DFT results

Compound	System	Theory	Remark	Result
gaseous TiBr4	name: titanium tetrabromide	binary-encounter-Bethe (BEB) theory on Hartree-Fock orbitals with an ωB97M-V threshold	not checked against measurements; Hartree-Fock's electronic state may differ from DFT's	maximum total electron ionization cross section σ$_{max}$ 18.1 Å²; electron energy at which the ionization cross section peaks 64 eV
gaseous TeCl(SH)	name: chloro(sulfanyl)tellurium	binary-encounter-Bethe (BEB) theory on Hartree-Fock orbitals with an ωB97M-V threshold	not checked against measurements	maximum total electron ionization cross section σ$_{max}$ 12.0 Å²; electron energy at which the ionization cross section peaks 60 eV
gaseous As(NH2)	name: amidoarsenic	binary-encounter-Bethe (BEB) theory on Hartree-Fock orbitals with an ωB97M-V threshold	not checked against measurements; a ground state's spin is unsure	maximum total electron ionization cross section σ$_{max}$ 6.69 Å²; electron energy at which the ionization cross section peaks 62 eV
gaseous MoCl5(AsH3)	name: (arsine)pentachloromolybdenum	binary-encounter-Bethe (BEB) theory on Hartree-Fock orbitals with an ωB97M-V threshold	not checked against measurements; its ionization threshold is unsure; Hartree-Fock's electronic state may differ from DFT's	maximum total electron ionization cross section σ$_{max}$ 23.5 Å²; electron energy at which the ionization cross section peaks 71 eV
gaseous TiMe4	name: tetramethyltitanium	binary-encounter-Bethe (BEB) theory on Hartree-Fock orbitals with an ωB97M-V threshold	not checked against measurements; Hartree-Fock's electronic state may differ from DFT's	maximum total electron ionization cross section σ$_{max}$ 16.6 Å²; electron energy at which the ionization cross section peaks 72 eV
gaseous TiCl2(NEtMe)	name: dichloro(ethylmethylamido)titanium	binary-encounter-Bethe (BEB) theory on Hartree-Fock orbitals with an ωB97M-V threshold	not checked against measurements; Hartree-Fock's electronic state may differ from DFT's	maximum total electron ionization cross section σ$_{max}$ 19.1 Å²; electron energy at which the ionization cross section peaks 76 eV
gaseous GeCl2(OEt)	name: dichloro(ethoxo)germanium	binary-encounter-Bethe (BEB) theory on Hartree-Fock orbitals with an ωB97M-V threshold	not checked against measurements	maximum total electron ionization cross section σ$_{max}$ 15.3 Å²; electron energy at which the ionization cross section peaks 76 eV
gaseous GaHI	name: hydridoiodogallium	binary-encounter-Bethe (BEB) theory on Hartree-Fock orbitals with an ωB97M-V threshold	not checked against measurements	maximum total electron ionization cross section σ$_{max}$ 9.11 Å²; electron energy at which the ionization cross section peaks 56 eV
gaseous Cu(hfac)	name: (hexafluoroacetylacetonato)copper	binary-encounter-Bethe (BEB) theory on Hartree-Fock orbitals with an ωB97M-V threshold	not checked against measurements; its ionization threshold is unsure; Hartree-Fock's electronic state may differ from DFT's	maximum total electron ionization cross section σ$_{max}$ 17.9 Å²; electron energy at which the ionization cross section peaks 118 eV
gaseous Ni(CO)3(NMe3)	name: tricarbonyl(trimethylamine)nickel	binary-encounter-Bethe (BEB) theory on Hartree-Fock orbitals with an ωB97M-V threshold	not checked against measurements; its ionization threshold is unsure; Hartree-Fock's electronic state may differ from DFT's	maximum total electron ionization cross section σ$_{max}$ 20.6 Å²; electron energy at which the ionization cross section peaks 96 eV
gaseous Mo(NtBu)2Me	name: bis(tert-butylimido)(methyl)molybdenum	binary-encounter-Bethe (BEB) theory on Hartree-Fock orbitals with an ωB97M-V threshold	not checked against measurements; Hartree-Fock's electronic state may differ from DFT's	maximum total electron ionization cross section σ$_{max}$ 32.3 Å²; electron energy at which the ionization cross section peaks 76 eV
gaseous FeBr(CO)3	name: bromotricarbonyliron	binary-encounter-Bethe (BEB) theory on Hartree-Fock orbitals with an ωB97M-V threshold	not checked against measurements; Hartree-Fock's electronic state may differ from DFT's; a ground state's spin is unsure	maximum total electron ionization cross section σ$_{max}$ 13.7 Å²; electron energy at which the ionization cross section peaks 88 eV
gaseous HfHCl	name: chlorohydridohafnium	binary-encounter-Bethe (BEB) theory on Hartree-Fock orbitals with an ωB97M-V threshold	not checked against measurements; Hartree-Fock's electronic state may differ from DFT's; spin-contaminated	maximum total electron ionization cross section σ$_{max}$ 8.95 Å²; electron energy at which the ionization cross section peaks 60 eV
gaseous SnH2(OMe)2	name: dihydridodimethoxotin	binary-encounter-Bethe (BEB) theory on Hartree-Fock orbitals with an ωB97M-V threshold	not checked against measurements	maximum total electron ionization cross section σ$_{max}$ 13.1 Å²; electron energy at which the ionization cross section peaks 78 eV
gaseous AlMe2(SH)	name: dimethyl(sulfanyl)aluminium	binary-encounter-Bethe (BEB) theory on Hartree-Fock orbitals with an ωB97M-V threshold	not checked against measurements	maximum total electron ionization cross section σ$_{max}$ 12.9 Å²; electron energy at which the ionization cross section peaks 65 eV
gaseous RhClBr	name: bromochlororhodium	binary-encounter-Bethe (BEB) theory on Hartree-Fock orbitals with an ωB97M-V threshold	not checked against measurements; Hartree-Fock's electronic state may differ from DFT's	maximum total electron ionization cross section σ$_{max}$ 11.7 Å²; electron energy at which the ionization cross section peaks 68 eV
gaseous AsOBr3	name: tribromooxoarsenic	binary-encounter-Bethe (BEB) theory on Hartree-Fock orbitals with an ωB97M-V threshold	not checked against measurements	maximum total electron ionization cross section σ$_{max}$ 15.1 Å²; electron energy at which the ionization cross section peaks 70 eV
gaseous Ge(CH2SiMe3)Cl3	name: trichloro(trimethylsilylmethyl)germane	binary-encounter-Bethe (BEB) theory on Hartree-Fock orbitals with an ωB97M-V threshold	not checked against measurements	maximum total electron ionization cross section σ$_{max}$ 25.5 Å²; electron energy at which the ionization cross section peaks 72 eV
gaseous COBr2	name: carbonyl bromide	binary-encounter-Bethe (BEB) theory on Hartree-Fock orbitals with an ωB97M-V threshold	not checked against measurements	maximum total electron ionization cross section σ$_{max}$ 9.88 Å²; electron energy at which the ionization cross section peaks 73 eV
gaseous C2H5F	name: fluoroethane	binary-encounter-Bethe (BEB) theory on Hartree-Fock orbitals with an ωB97M-V threshold	its ionization threshold is unsure	maximum total electron ionization cross section σ$_{max}$ 6.14 Å²
gaseous GeH2Br2	name: dibromogermane	binary-encounter-Bethe (BEB) theory on Hartree-Fock orbitals with an ωB97M-V threshold	not checked against measurements	maximum total electron ionization cross section σ$_{max}$ 11.8 Å²; electron energy at which the ionization cross section peaks 62 eV
gaseous SnHI3	name: hydridotriiodotin	binary-encounter-Bethe (BEB) theory on Hartree-Fock orbitals with an ωB97M-V threshold	not checked against measurements	maximum total electron ionization cross section σ$_{max}$ 19.3 Å²; electron energy at which the ionization cross section peaks 54 eV
gaseous RhO	name: rhodium monoxide	binary-encounter-Bethe (BEB) theory on Hartree-Fock orbitals with an ωB97M-V threshold	not checked against measurements; Hartree-Fock's electronic state may differ from DFT's	maximum total electron ionization cross section σ$_{max}$ 7.37 Å²; electron energy at which the ionization cross section peaks 83 eV
gaseous TiCl(OH)3	name: chlorotrihydroxotitanium	binary-encounter-Bethe (BEB) theory on Hartree-Fock orbitals with an ωB97M-V threshold	not checked against measurements; Hartree-Fock's electronic state may differ from DFT's	maximum total electron ionization cross section σ$_{max}$ 11.3 Å²; electron energy at which the ionization cross section peaks 86 eV